crystal  symmetry  case  theory  computed band gap [eV]  experiment
BeO  P63/m  at 4.5 GPa  PBEsol  6.5  BeO (P63mc) at ambient pressure: band gap 10.5 eV
RbZnP  P6_3/mmc, no. 194  cell parameters taken from KZnP  HSE06  1.7  -